Computed values

According to PET-MAD-S 1.6 (machine-learned potential), TiCuAl3 [#156] has a volume of 16.3 Å³/atom. At the HSE06 hybrid DFT level, CaMgTl2Cl6 [#148] shows a volume of 27.6 Å³/atom. According to r2SCAN meta-GGA, RbLiSnCl6 [#149] (biaxially strained by +0.8% in the (0001) plane) has a wavenumber of the lowest-lying optical phonon at the Brillouin zone centre (negative if imaginary) of 47.62 cm^-1. According to DFT (PBEsol), CdGaAsS [R3m] has a wavenumber of the lowest-lying optical phonon at the Brillouin zone centre (negative if imaginary) of 49.72 cm^-1, an orientation-averaged phonon thermal conductivity at 300 K of 13.30 W/m·K, a phonon thermal conductivity perpendicular to the c-axis at 300 K of 14.03 W/m·K and a directionally averaged lattice thermal conductivity at 300 K without isotope scattering of 13.70 W/m·K. At the HSE06 hybrid DFT level, RhPt [I41/amd] (remark: without LO-TO splitting) shows a highest-frequency Γ mode without LO–TO splitting of 222 cm^-1. At the PET-OMat-S (machine-learned potential) level, BaCoS2O8 [C2/m] shows a volume of 14.6 Å³/atom. At the DFT (PBEsol) level, SrPdAlSi2 [I-4m2] shows a bulk modulus B_0 of 96 GPa. At the PBEsol+DMFT level, LaPd2Ga [#166] shows a long-time d-shell moment in the paramagnet (maximum over sites) of 0.004 μ_B, a largest unscreened (instantaneous) d-shell local moment of 0.728 μ_B and a QP mass enhancement of 1.009. At the r²SCAN+D3(BJ) level, LiO8 [#8] (under an applied pressure of 6 GPa) shows a mean density of states in a window of roughly ±0.2 eV centred on E_F of 0.239 states/eV per atom. According to DFT (PBEsol), Cu2HgSiSe2Te2 [#5] has a bulk modulus B_0 of 62 GPa. According to DFT (PBEsol), c-boron arsenide (under an applied pressure of 3 GPa) has a calculated lowest direct band-gap energy E_dir of 3.277 eV. When BAs (F-43m) at ambient pressure is measured, the smallest direct gap is 4.12 eV (298 K, ellipsometry). At the rVV10 level, boron phosphide [#187] (-1% uniaxial deformation along [1-100]) shows a strain energy per atom of 1.939 meV/atom and a stress along the uniaxial loading direction (positive for tension) of -3.704 GPa.